DFT results

Within DFT (r2SCAN), YCuAuGe2 (I-4m2) is found to have an average QTAIM atomic volume of Y of 16.2 Å³, an average QTAIM atomic volume of Cu of 14.1 Å³, an average QTAIM atomic volume of Au of 22.4 Å³ and an average QTAIM atomic volume of Ge of 19.1 Å³.
Within DFT (r2SCAN), CoZn3 (P63/mmc) is found to have an unsigned quadrupole coupling constant (QCC) of Zn of 7.30 MHz and a highest Zn NQR frequency of 2.17 MHz.
Within r2SCAN+rVV10, C12H11ClN2O (P21) is found to have a bulk modulus under hydrostatic loading of 9.0 GPa.
BaLaMnH6 (F-43m) was studied in DFT (r2SCAN), where its average volume per atom equals 12.1 Å³/atom.
Ac2TcO5 (I4/m) was studied in r2SCAN + SOC, where its valence-band spin splitting Δv equals 0.00 meV, its valence-band spin-splitting constant equals 0.00 eV Å, its spin splitting of the conduction band equals 0.00 meV and its spin-splitting parameter α of the conduction band equals 0.00 eV Å.
Within DFT (r2SCAN), RbAu4In2 (I4/mcm) is found to have an Au–Au nearest-neighbor distance of 2.76 Å, a nearest-neighbour Au–In distance of 2.80 Å and a nearest-neighbour Rb–Au distance of 3.46 Å.
Within r2SCAN+rVV10 shifted to the HSE06 gap, Tl6IBr5 (C2/m) is found to have a calculated absorption onset energy minus bandgap of 0.05 eV, a threshold energy for direct absorption of 10 per micrometer of 3.63 eV, a direct contribution to the absorption coefficient at 589 nm of 0.00 per μm and a maximum theoretical PV efficiency for a 0.5-micrometer-thick absorber (direct absorption only) of 8.1 %.
Y4CSe3 (I4/mmm) was studied in DFT (r2SCAN), where its plasma energy ħω_p equals 4.15 eV, its rms band velocity at the Fermi level equals 6.40 ×10⁵ m/s, its resistivity–mean free path product (ρλ) equals 19.4 ×10⁻¹⁶ Ω m², its minimum unscreened plasma frequency equals 3.48 eV, its max. plasma freq. equals 4.45 eV and its ρ × λ (best axis) equals 17.3 ×10⁻¹⁶ Ω m².
Within r2SCAN+rVV10, RbTlSiS3 (C2/m) is found to have a shear modulus of elasticity of 8.2 GPa, an elastic modulus of 21.8 GPa, a Poisson's ratio ν of 0.33, a D_calc of 4.14 g cm⁻³, a bulk modulus under hydrostatic loading of 20.1 GPa and an AU of 7.1.
Within DFT (r2SCAN), Ti3Nb2 (I4/mmm) is found to have a 3d-projected electron count per Ti site in the occupied bands of 2.8, a centroid of the occupied Ti 3d PDOS (EF = 0) of -1.20 eV, a 4d-projected electron count per Nb site in the occupied bands of 4.5 and a centroid of the occupied Nb 4d PDOS (EF = 0) of -1.54 eV.
Within DFT (r2SCAN), Li2PdPb2 (Fddd) is found to have an interband ε2 at 3 eV of 9.7 and an interband ε2 at 5 eV of 5.5.
Within DFT (r2SCAN), BaMg2AgAu (I4mm) is found to have a color coordinate L* of 87, a CIE 1976 a* coordinate of 1, a b* (CIELAB color) of -1 and a C* (CIELAB color) of 1.
C10H4I2O3 (P-1) was studied in hybrid DFT (HSE06), where its calculated energy band gap equals 3.03 eV.
LaPdAlN (P4/nmm) was studied in DFT (r2SCAN), where its nearest-neighbour Al–N distance equals 1.87 Å, its nearest-neighbour La–N distance equals 2.39 Å and its nearest-neighbour Pd–Al distance equals 2.47 Å.
Within DFT (r2SCAN), Zr6P5 (C2/m) is found to have an interband ε2 at 0.5 eV of 50, an interband ε2 at 0.75 eV of 43, an interband ε2 at 1 eV of 40, an interband ε2 at 1.25 eV of 38, an interband ε2 at 1.5 eV of 32 and an interband ε2 at 2 eV of 18.
Within r2SCAN+rVV10 shifted to the HSE06 gap, C6H9N3S (P-1) is found to have a static refractive index n(0) of 1.81, a high-frequency relative permittivity of 3.29, a refractive index at 589 nm of 1.87, a Δn (long-wavelength limit) of 0.370, a birefringence at a wavelength of 589 nm of 0.431 and a νd of 19.